First-principles data

Calculations on the (114) surface plane of Pd2SrAs2 (space group I4/mmm, no. 139) with r2SCAN yield a surface formation energy of 0.7 J/m^2.